DFT results

With PBE0-D3(BJ)//ωB97X-D3(BJ), we obtain for the post-reaction complex of the gas-phase protolysis Rh(CH2CHCH2)3 + CH3OH → Rh(CH2CHCH2)2(CH3O) + CH3CHCH2 (singlet state) (remark: not checked against measurements) a H(298 K) − ΣH(free reactants, 298 K) of 18.2 kJ/mol.

Calculations on Mo(cyclo[CCHCHCHCHCH]) adsorbed on Mo/N-terminated β-Mo2N(001) with rev-vdW-DF2 yield an adsorbate net charge from Bader charge analysis of -0.24 e, a work function change upon adsorption at one adsorbate per 1.08 nm² of -0.30 eV and a highest harmonic wavenumber of the adsorbate of 3113 1/cm.

With ωB97M-V/SMD//B3LYP-D4, we obtain for Si–H bond cleavage in SiHF2-H by OH⁻ in aqueous solution (3 additional explicit H₂O, etchant at 1 mol L⁻¹, associative reaction path) (remark: this method missed its lab check) a Gibbs free energy of association of the separated reactants into the reactant complex at 25 °C of 29.5 kJ/mol, a ΔG of the first intermediate (adduct) vs. separated reactants at 25 °C of -61.3 kJ/mol, a Gibbs free energy of TS2 (Si–H bond cleavage) relative to the separated reactants at 25 °C of 17.5 kJ/mol, a second-intermediate free energy referenced to the free reactants (bond broken, entering group bonded to the centre, 25 °C) of 11.4 kJ/mol and a Gibbs free energy of the product complex relative to the separated reactants at 25 °C of -152.0 kJ/mol.

Calculations on ordered Al-for-Ga substitution (1 per 4 Ga sites) in gallium nitride (GaN) (P63mc, No. 186) (wurtzite, charge-neutral Ga3AlN4 cell, space group P3m1, Al occupying entire (0001) planes, (10-10)[-12-10] shear with all other stress components relaxed) with r2SCAN meta-GGA yield a d_min(Al–N) at peak stress (neighbor pairs of the unstrained lattice) of 1.88 Å, a d_max(Al–N) at peak stress over pairs that are neighbors at zero strain of 1.98 Å, a d_min(Ga–N) at peak stress (neighbor pairs of the unstrained lattice) of 1.92 Å and a d_max(Ga–N) at peak stress over pairs that are neighbors at zero strain of 2.00 Å.

Calculations on a bromine-for-oxygen substitution (Br_O) in monoclinic hafnium oxide (charge +1, on the O site with 3 Hf at 2.04 to 2.14 Å, atom: O with 4 Hf at 2.02 to 2.27 Å, 4.4 Å from the defect) with r2SCAN meta-GGA yield an O Bader charge q (ground state) of -1.32 e and an O Bader charge variation ΔQ with respect to the perfect lattice of 0.03 e.

Calculations on zirconium substituted on the hafnium site at the 180° domain wall on (100) in ferroelectric Pca2_1 HfO2 (unflipped tetragonal distortion, zero polar-layer shift across the wall, q = 0, defect at x = 0.5, y = 0, z = 0.5 of the nonpolar parent cell, areal density 1/(51 Å²) on the wall, wall migration with oxygen remaining in the same tetrahedral hole) with HSE06 on r2SCAN+rVV10 geometries (remark: not checked against measurements; the fixed cell favours places midway through a step; depends on the cell's width) yield an Ea for the wall step through the defect, easier direction of 0.310 eV, an Ea for the wall step through the defect, harder direction of 0.310 eV, an overall barrier to wall passage through the defect, lower-barrier direction of 0.342 eV and a maximum cumulative energy rise as the domain wall passes the defect, harder direction of 0.342 eV.

With r2SCAN+rVV10//rev-vdW-DF2, we obtain for CH3N(CH3)CH2CH2NCH2 adsorbed on Ni/Si-terminated NiSi(111) (remark: the same calculation in rev-vdW-DF2 missed its lab check on binding energies) a Gibbs free energy change on adsorption (harmonic) at 200 °C and 10 Pa of -1.58 eV, a Gibbs free energy change on adsorption (harmonic) at 300 °C and 10 Pa of -1.24 eV and a Gibbs free energy change on adsorption (harmonic) at 400 °C and 10 Pa of -0.92 eV.

Calculations on diffusion of rhodium-site zinc via rhodium vacancies in rhodium (Rh) (path: the lowest for long-range travel) with DFT (PBEsol) (remark: a rival form or path lies close; this method missed its lab check) yield a migration barrier at a hydrostatic volumetric strain of -1.5% of 1.871 eV, a migration barrier at a hydrostatic volumetric strain of +1.5% of 1.764 eV, an activation energy for migration in the most favorable orientation, (111) biaxial strain of -2% of 1.876 eV, an activation energy for migration in the most favorable orientation, (111) biaxial strain of +2% of 1.670 eV, an Em under [100] uniaxial stress at -1% strain (most favourable orientation) of 1.778 eV and an Em under [100] uniaxial stress at +1% strain (most favourable orientation) of 1.710 eV.

With transition-state theory on optB88-vdW//r2SCAN+rVV10, we obtain for bis(ethylcyclopentadienyl)ruthenium adsorbed on a full inhibitor layer of butylphosphonic acid (bound by BuPO3H2 → PC4H10O3* + ½ H2; 5.7 per nm²) on clean Ru(0001) (supercell area of 1.57 nm²) (remark: not checked against measurements; the reference layer relaxed to a lower form; with estimated vibrations) an Arrhenius E_des for intact molecular desorption at 250 °C of 0.89 eV, a log10 k_des (k_des in s⁻¹) for desorption of the intact molecule at 150 °C of 7.6, a log10 k_des (k_des in s⁻¹) for desorption of the intact molecule at 250 °C of 9.7 and a log10 k_des (k_des in s⁻¹) for desorption of the intact molecule at 350 °C of 11.0.

Calculations on MoO2Br2 adsorbed on a full inhibitor layer of bis(dimethylamino)dimethylsilane (bound by SiMe2(NMe2)2 → SiC6H17N2* + ½ H2; 2.0 per nm²), less one molecule per cell, on clean Mo(110) (lateral cell area 1.54 nm², under 10 Pa of gas) with transition-state theory on optB88-vdW//r2SCAN+rVV10 (remark: not checked against measurements; with estimated vibrations) yield a log10 θ_mol,eq (fractional, non-reactive) at 400 °C of 0.0.

Calculations on a Zn atom (bonded to 3 O and 1 H; to 4 O without the defect; 1.77 Å from the defect) at interstitial H (charge -1; as H on metal; nearest metals Ga at 1.6 Å, Zn at 1.8 Å, Zn at 2.9 Å, Zn at 3.2 Å and Zn at 3.3 Å) in amorphous InGaZnO4 with r2SCAN meta-GGA (remark: such values missed their lab check; a learned potential made the glass; the structure isn't a minimum in HSE06; usually not the lowest form at this charge) yield a ⁶⁷Zn quadrupolar coupling constant C_Q of 35.6 MHz and an electric field gradient asymmetry parameter of 0.40.

With HSE06 hybrid DFT, we obtain for a hydrogen–vacancy defect pair (H_i–V_N) in disilicon dinitride oxide (Si2N2O) (Cmc21, No. 36) (charge +1, spin 1/2, about C1 symmetry, nucleus: Si with 1 H at 1.55 Å, 1 O at 1.59 Å and 2 N at 1.69 to 1.71 Å, 3.52 Å from the atom with the most spin, mean of 2 alike) (remark: this charge is never the stable one; the isotropic part lacks core polarization) a ²⁹Si Fermi contact term of -191 MHz and a ²⁹Si anisotropic HFCC A_aniso (A∥ = A_iso + 2A_aniso) of -18.4 MHz.